Simulation summary

Q: What does mBEEF give for In2NiSc3 (P4/mmm)?
A: The calculated energy gap is 0.00 eV.

Task: estimate the r2SCAN result for a neutral vanadium vacancy (Vac_{V}) in F5H2K2OV (C2/c) (44-atom cell, from the pure elements) (remark: doubtful: two programs disagree under PBEsol).
Answer: energy of formation 6.54 eV

Task: estimate the HSE06 result for neutral interstitial Ge (Ge_{i}) in Ge2MgSrZn2 (P-3m1) (24-atom cell, from the pure elements) (remark: doubtful: it includes the strain energy of another functional's geometry).
Answer: energy of formation 2.68 eV

Task: estimate the GLLB-SC result for GePd3Si2Zr3 (Imm2) (remark: doubtful).
Answer: conduction-band effective mass 0.57 mₑ

Task: estimate the SevenNet-0 (machine-learned potential) result for the (100) surface of LaNi2SnP (P4/nmm) (4.3 Å film).
Answer: surface formation energy 0.83 J/m^2

Task: estimate the PBEsol result for As3BaGe7P9 (P1).
Answer: E_f -0.17 eV per atom

Q: What does PBEsol give for the (11-20) face of AuInPd (R-3m) (8.8 Å film)?
A: The density of states N(E) averaged over approximately EF ± 0.2 eV is 0.346 states/eV per atom.

Task: estimate the HSE06 result for a neutral Se vacancy (V_{Se}) (site 5 of 5) in MgSe5Te2Zn6 (R3m) (42-atom cell).
Answer: calculated largest Eg near the Fermi energy 1.194 eV and calculated electronic gap between occupied and empty levels 1.194 eV